Computed values

Formula; System; Method; Remark; Energy of the proposed path's top relative to the gas-phase reactant [eV]
the reaction AlHF2* → AlHF* + F* on Ir(111); -; RPBE//rev-vdW-DF2; no saddle was found on the path; -0.84
AlCl3* → AlCl2* + Cl* on Ta-precovered, Al-terminated Al3Ta(110) (17.9 Ta/nm²); periodic surface cell of 1.4 square nanometres; r2SCAN+rVV10//rev-vdW-DF2; "the same calculation in rev-vdW-DF2 missed its lab check on clean surfaces' barriers; no saddle, as the path falls straight to the products; a reactant or product has no intact minimum; further bonds break past the saddle"; -5.09
reaction Al(C2H5)2I* → Al(C2H5)I* + C2H5* on Al/Cu-terminated θ-CuAl2(101); -; optB88-vdW//rev-vdW-DF2; "the same calculation in rev-vdW-DF2 missed its lab check; the barrier may be far too high, as the path may not begin at the reactant's lowest pose; no saddle was found on the path"; -1.23
elementary step RhCl(PF3)2* → Rh(PF3)2* + Cl* on H-covered Rh(211) with 11.2 preadsorbed H atoms per nm²; simulation cell of 1.78 nm² in the surface plane; optB88-vdW//rev-vdW-DF2; "the same calculation in rev-vdW-DF2 missed its lab check on clean surfaces' barriers; no saddle, as the path falls straight to the products; a reactant or product has no intact minimum"; -3.43
reaction AlH3(N(CH3)3)* → AlH3* + N(CH3)3* on Mo(110) precovered with 5.3 I per nm²; simulation cell of 1.12 nm² in the surface plane; optB88-vdW//rev-vdW-DF2; "the same calculation in rev-vdW-DF2 missed its lab check on clean surfaces' barriers; the layer rearranges into a higher form than its reference, and a lower one may exist; no saddle, and the path may rise further"; -0.73
Ru(dmbd)(CO)3* → Ru(CO)3* + dmbd* on Ru(10-15) with 5.9 CO nm⁻² preadsorbed; 1.69 nm² cell, dmbd: 2,3-dimethylbutadiene; r2SCAN+rVV10//rev-vdW-DF2; "the same calculation in rev-vdW-DF2 missed its lab check on clean surfaces' barriers; any barrier to entering the layer is left out; no saddle was found on the path"; -3.93
Co(CH2CHCH2)(CO)3* dissociation to Co(CH2CHCH2)(CO)2* and CO* on Co–Si-terminated CoSi(100) with an adlayer of 20.5 Co atoms nm⁻²; simulation cell of 1.56 nm² in the surface plane; rev-vdW-DF2; "this method missed its lab check on clean surfaces' barriers; the barrier may be far too high, as the top wasn't joined to the reactant; no saddle, as the path falls straight to the products"; -3.72
surface reaction Si3H8_ad → SiH3SiH2SiH2_ad + H_ad on Si-terminated NbSi2(10-12) in the presence of 9.1 coadsorbed Cl per nm²; simulation cell of 1.53 nm² in the surface plane; RPBE//rev-vdW-DF2; "the layer has a lower arrangement that the search missed; the surface itself rearranges; the layer rearranges into a higher form than its reference, and a lower one may exist; the search may have missed a lower arrangement of the layer; may include a further rebuilding of the surface; the barrier may be far too high, as the top wasn't joined to the reactant; getting through the layer probably has a higher barrier; no saddle, as the path falls straight to the products; further bonds break past the saddle"; 1.91
dissociation of adsorbed WCl6 into adsorbed WCl5 and Cl on H-covered, Si-terminated tetragonal WSi2(112) (7.2 H nm⁻²); simulation cell of 1.24 nm² in the surface plane; r2SCAN+rVV10//rev-vdW-DF2; "the same calculation in rev-vdW-DF2 missed its lab check on clean surfaces' barriers; the layer rearranges into a higher form than its reference, and a lower one may exist; any barrier to entering the layer is left out; no saddle, and the path may rise further"; -2.27
reaction Si2H6* → 2 SiH3* on Ni/Si-terminated NiSi(111) precovered with 1.9 Me-amd per nm²; 1.54 nm² cell, Me-amd: N,N'-dimethylacetamidinate; r2SCAN+rVV10//rev-vdW-DF2; "the same calculation in rev-vdW-DF2 missed its lab check on clean surfaces' barriers; the search may have missed a lower arrangement of the layer; the barrier may be far too high, as the top wasn't joined to the reactant; getting through the layer probably has a higher barrier; no saddle, as the path falls straight to the products"; -0.18